DFT results

crystal & functional & remark & result \\
\hline
the reaction MoBr* → Mo* + Br* on Mo/N-terminated β-Mo2N(001) & optB88-vdW//rev-vdW-DF2 & the same calculation in rev-vdW-DF2 missed its lab check & ETS − EIS, with the adsorbed reactant as initial state 0.34 eV \\
the reaction Al(CH3)2(Cp)* → Al(CH3)(Cp)* + CH3* on Al/Ni-terminated NiAl(110) & optB88-vdW//rev-vdW-DF2 & the same calculation in rev-vdW-DF2 missed its lab check & ETS − EIS, with the adsorbed reactant as initial state 0.16 eV; transition-state energy referenced to the vapor-phase reactant -0.95 eV \\